| Compound | Space group | Functional | Result |
|---|---|---|---|
| Ca3MgO4 | Pmmm | r²SCAN | elastic constant (C11) 243 GPa; elastic constant (C12) 63.6 GPa; elastic constant (C13) 67.2 GPa; elastic constant (C22) 239 GPa; elastic constant (C23) 66.8 GPa; elastic constant (C33) 248 GPa |
| WRh2Pt4 | C2/m | r²SCAN | elastic constant (C11) 425 GPa; elastic constant (C12) 237 GPa; elastic constant (C13) 191 GPa; elastic constant (C22) 412 GPa; elastic constant (C23) 227 GPa; elastic constant (C33) 434 GPa |
| Y2Ni3AgSi4 | P-4m2 | r²SCAN | elastic constant (C11) 241 GPa; elastic constant (C12) 64.6 GPa; elastic constant (C13) 106 GPa; elastic constant (C33) 224 GPa; elastic constant (C44) 84.7 GPa; elastic constant (C66) 57.5 GPa |
| Ba2SrAl2Sn2 | Immm | r²SCAN | elastic constant (C44) 15.3 GPa; elastic constant (C55) 17.3 GPa; elastic constant (C66) 29.1 GPa |
| Mg2RhIrO6 | R3 | r²SCAN | elastic constant (C11) 317 GPa; elastic constant (C12) 147 GPa; elastic constant (C13) 161 GPa; elastic constant (C33) 285 GPa; elastic constant (C44) 103 GPa; elastic constant (C14) -10.1 GPa |
| Zr3Ir2CuZnGa2 | Amm2 | r²SCAN | elastic constant (C11) 151 GPa; elastic constant (C12) 150 GPa; elastic constant (C13) 151 GPa; elastic constant (C22) 246 GPa; elastic constant (C23) 91.9 GPa; elastic constant (C33) 254 GPa |
| GeNb3S6 | P63/mcm | r²SCAN | elastic constant (C11) 182 GPa; elastic constant (C12) 48.6 GPa; elastic constant (C13) 22.9 GPa; elastic constant (C33) 100 GPa; elastic constant (C44) 36.0 GPa |
| Sc2TiIn | Cmcm | r²SCAN | elastic constant (C11) 114 GPa; elastic constant (C12) 52.6 GPa; elastic constant (C13) 42.1 GPa; elastic constant (C22) 137 GPa; elastic constant (C23) 40.9 GPa; elastic constant (C33) 144 GPa |
| MoCr2PtN | P4/mmm | r²SCAN | elastic constant (C11) 389 GPa; elastic constant (C12) 116 GPa; elastic constant (C13) 123 GPa; elastic constant (C33) 473 GPa; elastic constant (C44) 89.1 GPa; elastic constant (C66) 115 GPa |
| Mg8Ni2Pt | C2/m | r²SCAN | elastic constant (C44) 38.4 GPa; elastic constant (C55) 14.6 GPa; elastic constant (C66) 37.2 GPa; elastic constant (C15) -10.9 GPa; elastic constant (C25) -2.2 GPa; elastic constant (C35) 3.9 GPa |
| MgPdAu | Cmcm | r²SCAN | elastic constant (C44) 62.5 GPa; elastic constant (C55) 63.1 GPa; elastic constant (C66) 37.2 GPa |
| ZrTi2Te4 | C2/m | r2SCAN+rVV10 | elastic constant (C11) 107 GPa; elastic constant (C12) 31.8 GPa; elastic constant (C13) 27.0 GPa; elastic constant (C22) 90.8 GPa; elastic constant (C23) 32.0 GPa; elastic constant (C33) 125 GPa |